Simulation summary

| formula | case | method | remark | work function φ [eV] |
|---|---|---|---|---|
| HfVSe2Te2 | sheet | rVV10 | doubtful | 4.9 |
| WTeO6 | sheet | DFT (PBEsol) | doubtful | 8.8 |
| TiSTe | sheet | DFT (r2SCAN) | doubtful | 5.1 |
| NbMoSe4 | sheet | DFT (r2SCAN) | - | 5.7 |